Calculations on hexagonal vanadium disilicide with r²SCAN (remark: not checked against measurements) yield a product of bulk resistivity and electron mean free path for current along a, with constant mean free path of 18.1 ×10⁻¹⁶ Ω m², a ρ₀λ product along c (constant mean free path approximation) of 16.6 ×10⁻¹⁶ Ω m² and a direction-averaged ρ₀λ product (constant mean free path approximation) of 17.5 ×10⁻¹⁶ Ω m².